Te4As3PS2 [Cm]; rVV10; calculated bandgap 0.31 eV